Calculated properties

[DFT-HSE06] NbTaBi2O8 [#5] (remark: doubtful: it includes the strain energy of another functional's geometry): energy of mixing from BiNbO4 and BiTaO4 in the C2/c structure = 1.201 meV/atom